First-principles data

compound	space group	theory	E_form [eV/atom]	measured
Nd2 Os3 Si9 Sr1	Cm	r²SCAN	-0.56	-
manganese aluminum (MnAl)	P-1	r²SCAN	-0.30	MnAl (phase not stated): formation enthalpy -43.4 kJ/mol
Be1 Cd2 Te4 Zn1	I-4	r²SCAN	-0.53	-
Mg15 Mn1 Se16	Im-3m	r²SCAN	-1.43	-
Cu1 La1 Sb1	P6_3/mmc	r²SCAN	-0.93	-
F1 Ga1 La1	R-3m	r2SCAN+rVV10	-2.41	-
Ca3 Cu4 Mg1 N4	P-4m2	r²SCAN	-0.59	-
α-beryllium nitride	-	HSE06	-1.16	formation enthalpy -140.6 kcal/mol (α, cubic, 298 K)